Calculations on rhombohedral HgTi₂Si₂N₅ (R3̄m) with PBEsol yield a formation energy of -1.26 eV/atom.
With LDA against the same mixture, we obtain for hexagonal Sr-Bi compound SrBi (P6₃/mmc) (compare: mixture) a formation energy with respect to competing phases (LDA) of 22 meV/atom.
With time-dependent LDA, we obtain for cubic V-Mo compound VMo₇ (Im3̄m) a TDDFT principal electron energy-loss peak position of 24.6 eV.
Calculations on monoclinic K₂Pd(CN)₄ (P2₁/c) with HSE06, of the electrons alone, at long wavelengths yield a birefringence of 0.195 and a RI of 1.497.